Calculated properties

At the CCSD(T)//PBE0-D3(BJ) level, the gas-phase reaction NbCl5 → NbCl4 + Cl (remark: not checked against measurements) shows a bond strength as the dissociation enthalpy at T = 298 K of 274.9 kJ mol⁻¹.